Simulation summary

DFT (LDA) run on MgSn3O4 (I4mm, no. 107), isolated sheet, 2 layers (remark: doubtful) finished: EA = 3.82 eV
DFT (LDA) run on Au2HgSiTe4 (I-42m, no. 121) finished: bulk elastic modulus = 61 GPa
PET-MAD-S 1.6 (machine-learned potential) run on PbTa2SiC2Ge2 (P2, no. 3) finished: bulk elastic modulus = 96 GPa
PBE+D3(BJ) run on Bi2Sb2SSe5 (Pm) finished: theoretical density = 6.741 g/cm³, avg. NN distance rNN = 2.811 Å, unit-cell parameter a = 7.045 Å, b = 4.054 Å, lattice parameter c = 9.682 Å, lattice parameter β (conventional cell) = 104.2 deg